Calculated properties

Q: What does transition-state theory on optB88-vdW//r2SCAN+rVV10 give for the reaction Ru(PhEt)(Et-chd) → Ru(PhEt)* + Et-chd* (Ru(PhEt)(Et-chd) = (1-ethyl-1,4-cyclohexadiene)(ethylbenzene)ruthenium) at a full inhibitor layer of bis(dimethylamino)dimethylsilane (bound by SiMe2(NMe2)2 → SiC6H17N2* + ½ H2; 1.9 per nm²), less one molecule per cell, on Ru(0001) (clean surface) (1.57 nm² supercell, gas pressure 10 Pa) (remark: not checked against measurements; with estimated vibrations)?
A: The Arrhenius activation energy of the reaction from the adsorbed state (250 °C) is 0.81 eV, the log10 of the rate constant of the reaction from the adsorbed state in s⁻¹ (250 °C) is 5.2 and the log10 of the forward rate per site in s⁻¹, ignoring the reverse reaction (250 °C) is 4.1.

Task: estimate the transition-state theory on optB88-vdW//r2SCAN+rVV10 result for the reaction O-H* + Ru(tmm)(CO)3 → O-Ru(CO)3(tmm·H)* (Ru(tmm)(CO)3 = tricarbonyl(trimethylenemethane)ruthenium) on non-crystalline HfO2 with 6.7 surface OH groups per square nanometer (1.19 nm² supercell, gas pressure 10 Pa) (remark: r2SCAN+rVV10 missed its lab check on sticking probabilities; one patch of a glass that a learned potential made).
Answer: Arrhenius activation energy of the reaction from the adsorbed state (250 °C) 1.17 eV, log10 of the rate constant of the reaction from the adsorbed state in s⁻¹ (250 °C) 0.1, log10 of the reverse rate constant in s⁻¹ (250 °C) 4.0 and log10 of the forward rate per site in s⁻¹, ignoring the reverse reaction (250 °C) -4.6

Task: estimate the transition-state theory on rev-vdW-DF2//r2SCAN+rVV10 result for the reaction F* + HfCl4 → Cl* + HfFCl3 on TiN(111), with a full layer of F in the places of the next N (0.93 nm² cell, gas at 10 Pa) (remark: this method missed its lab check on sticking probabilities).
Answer: Arrhenius activation energy of the reaction from the adsorbed state (250 °C) 1.14 eV, log10 of the rate constant of the reaction from the adsorbed state in s⁻¹ (250 °C) 0.8, log10 of the reverse rate constant in s⁻¹ (250 °C) -1.4 and log10 of the reaction probability per collision (250 °C) -13.2

Task: estimate the transition-state theory on HSE06-D3(BJ)//r2SCAN+rVV10 result for the reaction O-H* + MoO2Cl2 → O-MoO2Cl* + HCl at a full inhibitor layer of bis(dimethylamino)dimethylsilane (bound by SiMe2(NMe2)2 + H* → SiC4H12N* + C2H7N; 1.8 per nm²), less one molecule per cell, on non-crystalline Al2O3 with 7.2 surface OH groups per square nanometer (1.11 nm² supercell, gas pressure 10 Pa) (remark: not checked against measurements; one patch of a glass that a learned potential made; the slab has a lower form; with estimated vibrations).
Answer: Arrhenius activation energy of the reaction from the adsorbed state (400 °C) 0.70 eV, log10 of the rate constant of the reaction from the adsorbed state in s⁻¹ (400 °C) 8.0, log10 of the reverse rate constant in s⁻¹ (400 °C) 8.5, Arrhenius activation energy of desorption of the gaseous product (400 °C) 0.46 eV, log10 of the rate constant of desorption of the gaseous product in s⁻¹ (400 °C) 12.0 and log10 of the reaction probability per collision (400 °C) 0.0

Q: What does transition-state theory on rev-vdW-DF2//r2SCAN+rVV10 give for the reaction NH2* + aniline → NHPh* + NH3 on Si(100)(2×1) saturated with one NH2/H pair per dimer (all NH2 on one side of the row) (1.18 nm² supercell, gas pressure 10 Pa) (remark: this method missed its lab check on sticking probabilities; with estimated vibrations)?
A: The Arrhenius activation energy of the reaction from the adsorbed state (250 °C) is 1.27 eV, the log10 of the rate constant of the reaction from the adsorbed state in s⁻¹ (250 °C) is -0.8, the log10 of the reverse rate constant in s⁻¹ (250 °C) is 0.9 and the log10 of the reaction probability per collision (250 °C) is -12.6.

Q: What does transition-state theory on r2SCAN+rVV10 give for the reaction HfCl4 → HfCl3* + Cl* at a full inhibitor layer of (dimethylamino)trimethylsilane (bound by SiMe3(NMe2) → SiC5H14N* + ½ H2; 2.0 per nm²), less one molecule per cell, on bare Cu(100) (1.01 nm² cell, gas at 10 Pa) (remark: not checked against measurements; with estimated vibrations)?
A: The Arrhenius activation energy of the reaction from the adsorbed state (250 °C) is 0.40 eV, the log10 of the prefactor of the reaction from the adsorbed state in s⁻¹ (250 °C) is 13.1, the log10 of the rate constant of the reaction from the adsorbed state in s⁻¹ (250 °C) is 9.3, the log10 of the reverse rate constant in s⁻¹ (250 °C) is 12.0 and the log10 of the forward rate per site in s⁻¹, ignoring the reverse reaction (250 °C) is 4.1.

Q: What does transition-state theory on rev-vdW-DF2//r2SCAN+rVV10 give for the reaction N-H* + Ru(EtCp)2 → N-Ru(EtCp)* + EtCpH (Ru(EtCp)2 = bis(ethylcyclopentadienyl)ruthenium) at a full inhibitor layer of HCOOH (bound by HCOOH + NH2* → CHO2* + NH3; 4.3 per nm²), less one molecule per cell, on non-crystalline Si3N4 with 4.3 surface NH2 and 4.3 surface NH per square nanometer (1.16 nm² supercell, gas pressure 10 Pa) (remark: not checked against measurements; an unconfirmed saddle; crowded by its periodic images; its edge-sharing tetrahedra may be unusually reactive; one patch of a glass that a learned potential made; the slab has a lower form; with estimated vibrations)?
A: The Arrhenius activation energy of the reaction from the adsorbed state (250 °C) is 2.82 eV and the log10 of the rate constant of the reaction from the adsorbed state in s⁻¹ (250 °C) is -14.3.

Q: What does transition-state theory on rev-vdW-DF2//r2SCAN+rVV10 give for the reaction O-H* + Hf(OtBu)4 → O-Hf(OtBu)3* + tBuOH (Hf(OtBu)4 = tetrakis(tert-butoxo)hafnium) at a full inhibitor layer of bis(dimethylamino)dimethylsilane (bound by SiMe2(NMe2)2 + H* → SiC4H12N* + C2H7N; 2.1 per nm²), less one molecule per cell, on amorphous SiO2 with 4.1 OH per nm² (1.45 nm² cell, gas at 10 Pa) (remark: not checked against measurements; crowded by its periodic images; one patch of a glass that a learned potential made; the reference layer relaxed to a lower form; the slab has a lower form; with estimated vibrations)?
A: The Arrhenius activation energy of the reaction from the adsorbed state (250 °C) is 0.62 eV and the log10 of the rate constant of the reaction from the adsorbed state in s⁻¹ (250 °C) is 5.6.

Task: estimate the transition-state theory on rev-vdW-DF2//r2SCAN+rVV10 result for the reaction O-H* + Ru(tmm)(CO)3 → O-Ru(CO)3(tmm·H)* (Ru(tmm)(CO)3 = tricarbonyl(trimethylenemethane)ruthenium) at a full inhibitor layer of (dimethylamino)trimethylsilane (bound by SiMe3(NMe2) + H* → SiC3H9* + C2H7N; 2.8 per nm²) on Cu2O(100) with 5.6×10¹⁴ cm⁻² bridging OH (copper native oxide model) (1.43 nm² supercell, gas pressure 10 Pa) (remark: not checked against measurements; from a constrained structure, not a true saddle; with estimated vibrations).
Answer: Arrhenius activation energy of the reaction from the adsorbed state (250 °C) 4.00 eV, log10 of the rate constant of the reaction from the adsorbed state in s⁻¹ (250 °C) -25.7 and log10 of the reaction probability per collision (250 °C) -41.6

Q: What does transition-state theory on r2SCAN+rVV10 give for the reaction O-H* + Ru(tmm)(CO)3 → O-Ru(CO)3(tmm·H)* (Ru(tmm)(CO)3 = tricarbonyl(trimethylenemethane)ruthenium) on non-crystalline InGaZnO4 with 6.9 surface OH groups per square nanometer (1.16 nm² supercell, gas pressure 10 Pa) (remark: this method missed its lab check on sticking probabilities; a lower path may exist; one patch of a glass that a learned potential made; the saddle may be that of another motion; the slab has a lower form)?
A: The Arrhenius activation energy of the reaction from the adsorbed state (250 °C) is 1.09 eV, the log10 of the prefactor of the reaction from the adsorbed state in s⁻¹ (250 °C) is 12.4, the log10 of the rate constant of the reaction from the adsorbed state in s⁻¹ (250 °C) is 2.0, the log10 of the reverse rate constant in s⁻¹ (250 °C) is 3.0 and the log10 of the forward rate per site in s⁻¹, ignoring the reverse reaction (250 °C) is -4.2.

Q: What does transition-state theory on optB88-vdW//r2SCAN+rVV10 give for the reaction Mo(C6H6)2 → C12H11Mo* + H* (by C-H scission) at a full inhibitor layer of aniline (bound by aniline → C6H6N* + ½ H2; 2.0 per nm²) on W(110) (clean surface) (1.48 nm² supercell, gas pressure 10 Pa) (remark: not checked against measurements; a spectator ligand has slipped on or left its metal; an unconfirmed saddle; other bonds change too; with estimated vibrations)?
A: The Arrhenius activation energy of the reaction from the adsorbed state (250 °C) is 1.23 eV, the log10 of the rate constant of the reaction from the adsorbed state in s⁻¹ (250 °C) is 0.1 and the log10 of the reverse rate constant in s⁻¹ (250 °C) is 10.6.

Q: What does transition-state theory on rev-vdW-DF2//r2SCAN+rVV10 give for the reaction MoCp2H2 → MoH(C5H5)2* + H* (MoCp2H2 = bis(cyclopentadienyl)dihydridomolybdenum) at a full inhibitor layer of bis(dimethylamino)dimethylsilane (bound by SiMe2(NMe2)2 → SiC6H17N2* + ½ H2; 2.0 per nm²), less one molecule per cell, on Mo(110) (clean surface) (1.54 nm² supercell, gas pressure 10 Pa) (remark: not checked against measurements; with estimated vibrations)?
A: The Arrhenius activation energy of the reaction from the adsorbed state (250 °C) is 0.26 eV, the log10 of the rate constant of the reaction from the adsorbed state in s⁻¹ (250 °C) is 10.6, the log10 of the reverse rate constant in s⁻¹ (250 °C) is 6.4 and the log10 of the reaction probability per collision (250 °C) is 0.0.